Calculated properties

Q: What does HSE06 give for orthorhombic TaRh₂ (Cmmm)?
A: The lowest q = 0 optical phonon frequency ν_opt (minus sign if imaginary) is 83.04 cm^-1.

Q: What does rVV10 give for 3R-NbSe₂?
A: The lowest q = 0 optical phonon frequency ν_opt (minus sign if imaginary) is 123.2 cm^-1.

Task: estimate the PBEsol result for trigonal Ga₂AlAs₃ (P3m1) (at p = 4 GPa).
Answer: lowest q = 0 optical phonon frequency ν_opt (minus sign if imaginary) 52.10 cm^-1, orientation-averaged phonon thermal conductivity at 300 K 33.59 W/(m K), lattice thermal conductivity perpendicular to the c axis at 300 K 35.62 W/(m K) and average κL at 300 K (isotopically pure) 34.09 W/(m K)

Q: What does WC give for tetragonal MoAuAl (I4mm)?
A: The DOS within ~0.2 eV of EF is 0.589 states/eV per atom and the average vF is 3.963 10⁵ m/s.

Q: What does r2SCAN give for trigonal Cu₂Al₃ (P3̄m1) (in the Ru₂Al₃ lattice) (remark: without LO-TO splitting)?
A: The highest optical phonon frequency at Γ is 336 cm^-1.

Task: estimate the r2SCAN result for tetragonal ordered PtSe₀.₇₅S₀.₂₅ (I4̄2m).
Answer: electron effective mass 0.75 m₀

Q: What does PBEsol give for cubic CsKSe (F4̄3m)?
A: The calculated lowest direct bandgap is 2.333 eV.

Q: What does r2SCAN give for monoclinic Mg₃Zn₃GeO₈ (C2/m)?
A: The average ε∞ is 3.575 and the static refractive index n(0) averaged over directions is 1.891.